DFT results

We ran DFT-LDA on Ba₆Sr₂MgCa₃ [Imm2] (remark: doubtful: it includes the strain energy of another functional's geometry) and found that its energy of mixing ΔE_mix (reference states: Ba₂SrCa and Ba₂MgCa, both in space group F4̄3m) is 14.10 meV atom⁻¹.